formula, space group, case, method, remark, result
monoclinic gallium sesquioxide, -, "lithium substitutional on gallium complexed with a zinc substitutional on gallium, ground-state configuration in each charge state", DD-r²SCAN, the pair may not be bound; the supercell may bias an open shell's anisotropy; not checked against measurements, "slope of the formation energy with tensile biaxial strain in the (001) plane (charge -2, Fermi level at the valence band top) -127 meV/%; slope of the formation energy with tensile strain under uniaxial stress along [100] (charge -2, Fermi level at the valence band top) -29 meV/%"
corundum (aluminum(III) oxide), -, "platinum substitutional on aluminum, ground-state configuration in each charge state", r²SCAN, the supercell may bias an open shell's anisotropy; not checked against measurements, "slope of the formation energy with tensile biaxial strain in the (001) plane (charge 0) -242 meV/%; slope of the formation energy with tensile strain under uniaxial stress along [100] (charge 0, minimum over orientations) -118 meV/%; slope of the formation energy with tensile strain under uniaxial stress along [100] (charge 0, maximum over orientations) -52 meV/%"
cubic scandium sesquioxide, -, "fluorine substitutional on oxygen complexed with a zirconium substitutional on scandium, ground-state configuration in each charge state", DD-r²SCAN, the supercell may bias an open shell's anisotropy; not checked against measurements, "slope of the formation energy with tensile biaxial strain in the (001) plane (charge -1, Fermi level at the valence band top, minimum over orientations) -136 meV/%; slope of the formation energy with tensile biaxial strain in the (001) plane (charge -1, Fermi level at the valence band top, maximum over orientations) -123 meV/%; slope of the formation energy with tensile strain under uniaxial stress along [110] (charge -1, Fermi level at the valence band top, minimum over orientations) -69 meV/%; slope of the formation energy with tensile strain under uniaxial stress along [110] (charge -1, Fermi level at the valence band top, maximum over orientations) -36 meV/%"
rutile GeO2, P42/mnm, "Os on Ge's site, in its lowest form at each charge", DD-r²SCAN, the supercell may bias an open shell's anisotropy; not checked against measurements, slope of the formation energy with tensile biaxial strain in the (001) plane (charge 0) -48 meV/%; slope of the formation energy with tensile strain under uniaxial stress along [100] (charge 0) -12 meV/%
m-hafnium(IV) oxide, -, "nitrogen substitutional on oxygen complexed with an yttrium substitutional on hafnium, ground-state configuration in each charge state", HSE, the supercell may bias an open shell's anisotropy; not checked against measurements, "slope of the formation energy with tensile biaxial strain in the (001) plane (charge +3, Fermi level at the valence band top) -126 meV/%; slope of the formation energy with tensile strain under uniaxial stress along [100] (charge +3, Fermi level at the valence band top) -66 meV/%"
MgO, Fm-3m, "Re on Mg's site, in its lowest form at each charge", HSE, the supercell may bias an open shell's anisotropy; not checked against measurements, "slope of the formation energy with tensile biaxial strain in the (001) plane (charge +2, Fermi level at the valence band top) -84 meV/%; slope of the formation energy with tensile strain under uniaxial stress along [110] (charge +2, Fermi level at the valence band top) -40 meV/%"
baddeleyite (zirconium(IV) oxide), -, "magnesium substitutional on zirconium complexed with a niobium substitutional on zirconium, ground-state configuration in each charge state", DD-r²SCAN, the pair may not be bound; the supercell may bias an open shell's anisotropy; not checked against measurements, "slope of the formation energy with tensile biaxial strain in the (001) plane (charge -3, Fermi level at the valence band top) -106 meV/%; slope of the formation energy with tensile strain under uniaxial stress along [100] (charge -3, Fermi level at the valence band top) -146 meV/%"
rutile tin(IV) oxide, P4₂/mnm, "indium substitutional on tin complexed with an indium substitutional on tin, ground-state configuration in each charge state", HSE, the supercell may bias an open shell's anisotropy; not checked against measurements, "slope of the formation energy with tensile biaxial strain in the (001) plane (charge -1, Fermi level at the valence band top) -141 meV/%; slope of the formation energy with tensile strain under uniaxial stress along [100] (charge -1, Fermi level at the valence band top, minimum over orientations) -31 meV/%; slope of the formation energy with tensile strain under uniaxial stress along [100] (charge -1, Fermi level at the valence band top, maximum over orientations) -28 meV/%"